At the rev-vdW-DF2 level, the dissociation of adsorbed PH into adsorbed H and P on Al/Rh-terminated RhAl(110) (remark: not checked against measurements) shows a reaction energy (each species adsorbed separately) of -0.19 eV.
At the HSE06-D3//r2SCAN+rVV10 level, CH$_{4}$ on clean α-MoO$_{3}$(010) (coverage 0.77 per nm², intact) shows an adsorption energy (negative if bound) of -0.12 eV.
According to ωB97M-V//ωB97X-D3(BJ), the gas-phase dissociative ionization e⁻ + MoO(NH2) → Mo(NH2) + O⁺ + 2 e⁻ (remark: not checked against measurements; a structure keeps a stray imaginary mode) has a thermochemical threshold energy at 0 K of 20.21 eV.
At the r2SCAN level, the $\mathrm{Ru_{Si}}$ defect in 4H-silicon carbide (on the 2b site with 4 C neighbours at a mean 1.89 Å) shows a Bader charge of the Ru atom (defect charge +2) of 1.00 e, a Bader charge of the Ru atom (defect charge +1) of 0.89 e, a Bader charge of the Ru atom (defect charge 0) of 0.76 e and a Bader charge of the Ru atom (defect charge -1) of 0.66 e.
According to PBEsol on HSE06 geometries, Li on Zn's site next to N on O's site in InGaZnO4 (P2/m) (Ga and Zn ordered in rows, charge +3, spin 1/2, on the O site with 2 Ga and 2 Zn at a mean 1.99 Å, about C1 symmetry, nucleus: In with 6 O at 2.08 to 2.24 Å, 3.05 Å from the atom with the most spin) has a quadrupole coupling eQVzz/h of ¹¹⁵In of 149 MHz and a net spin on the atom (in its Voronoi cell) of 0.006 electrons.
According to transition-state theory on ωB97M-V//r2SCAN+rVV10, the reaction C4H9S* + H2 → BuSH + H* at a full inhibitor layer of butanethiol (bound by BuSH + OH* → C4H9S* + H2O; 3.0 per nm²) on hydroxylated monoclinic ZrO2(-111), with 4.5 bridging OH per nm² (1.33 nm² cell, gas at 10 Pa) (remark: r2SCAN+rVV10 missed its lab check on layers' densities and losses; the reference surface relaxed to a lower form; the surface rearranged as it relaxed) has a Arrhenius activation energy of desorption of the gaseous product (250 °C) of 1.17 eV and a log10 of the rate constant of desorption of the gaseous product in s⁻¹ (250 °C) of 6.4.
At the PBE0-D3(BJ)//ωB97X-D3(BJ) level, the gas-phase dissociative electron attachment e⁻ + Ge(OH)(hfac) → Ge(OH) + hfac⁻ (hfac: hexafluoroacetylacetonato) (remark: not checked against measurements) shows a thermochemical threshold energy at 0 K of 0.18 eV.
At the r2SCAN+rVV10 level, the reaction [C4H12NSi]* + Mo(C6H6)2 → [C4H12NSi]Mo(C6H6)* + C6H6 at a full inhibitor layer of bis(dimethylamino)dimethylsilane (bound by SiMe2(NMe2)2 + H* → SiC4H12N* + C2H7N; 2.1 per nm²) on amorphous SiO$_{2}$ with 4.1×10¹⁴ OH/cm² (1.45 nm² cell) (remark: not checked against measurements; a structure isn't fully relaxed; from a constrained structure, not a true saddle; one patch of a glass that a learned potential made; the slab has a lower form) shows a transition-state energy (relative to the separated reactants) of 1.10 eV.
At the RPBE//rev-vdW-DF2 level, the reaction Al(CH$_{3}$)$_{3}$F* + TaF$_{4}$* → Al(CH$_{3}$)$_{2}$F* + Ta(CH$_{3}$)F$_{4}$* on the Al-terminated Al$_{3}$Ta(110) surface (remark: this method puts whole depositions too far uphill) shows a reaction energy (each species adsorbed separately) of -0.02 eV.
At the PBEsol level, W at the (11$\bar{2}$1)[1$\bar{1}$00] symmetric tilt grain boundary of hcp Ru (one solute atom per 0.84 nm²) (remark: the same calculation in r2SCAN missed its lab check) shows a segregation energy from a substitutional site in bulk Ru (negative if bound) (most stable site) of -0.17 eV.
According to HSE06, $\mathrm{B_{Si}}$-$\mathrm{Ni_{i}}$ in c-silicon (in its lowest form at each charge) has a lowest principal value of the elastic dipole (positive if it expands the crystal) (charge -1, Fermi level at the valence band top) of -9.2 eV, a middle principal value of the elastic dipole (positive if it expands the crystal) (charge -1, Fermi level at the valence band top) of -9.2 eV and a highest principal value of the elastic dipole (positive if it expands the crystal) (charge -1, Fermi level at the valence band top) of -8.6 eV.
At the r2SCAN+rVV10 level, the ligand transfer F* + AlCl(CH3)2 → Cl* + AlF(CH3)2, which hands Cl to a top Sc atom (originally bonded to 5 F) on fivefold site of ScF$_{3}$(100) (1.62 nm² cell) shows a zero-point correction to the adsorption energy before reaction of 0.08 eV and a zero-point correction to the reaction energy (from the separated reactants to the separated products) of 0.00 eV.
According to harmonic transition-state theory on optB88-vdW//rev-vdW-DF2, the adsorbed-state conversion of Ti(NH)I$_{3}$ into Ti(HI)NI$_{2}$ on (100)-oriented TiN with nitrogen/titanium surface termination (remark: the same calculation in rev-vdW-DF2 missed its lab check on barriers; a bond is so stretched that an adsorbate may be little more than its pieces) has a log10 of the backward rate constant in s⁻¹ (300 °C) of 10.5.
According to vdW-DF2, atomic Cl adsorbed on bare NiAl(110) (coverage 1.08 per nm²) has a shortest bond from adsorbate Cl to surface Al of 2.21 Å.
At the HISS level, C_i near the SiO$_{2}$/4H-SiC(1$\bar{1}$00) interface (1.1 Å into the amorphous SiO2 from interface 1, bonded to 1 C + 1 O at charge +2, bonded to 1 O + 2 Si at charge -2) (remark: one site in one model; includes a wider rearrangement of the stack; the same calculation in HSE06 missed its lab check) shows a transition level above valence band of 4H-SiC (0/-1) of 2.80 eV.
According to HSE06 (partly with r2SCAN force constants) + T-matrix and Boltzmann transport, the $\mathrm{C_{In}}$ defect in bixbyite indium oxide (C2-symmetric In site, charge +1, C relaxed off the site, like an interstitial beside a vacancy, no free-carrier scattering, 1e20 defects/cm³, 300 K, relaxation-time approximation) (remark: the same calculation in r2SCAN missed its lab check on dopants that give free carriers; the defect's scattering is probably a little low; rough, as an atom is too loosely held to be harmonic) has a phonon frequency (below which 50% of the heat is carried) of 1.2 THz and a phonon mean free path (below which 50% of the heat is carried) of 170 nm.